{"compound": "gaseous ReMe3⁻", "system": "quartet, anion of: trimethylrhenium", "method": "ωB97M-V//ωB97X-D3(BJ)", "doublet-state electronic energy with respect to the quartet state [eV]": 0.40}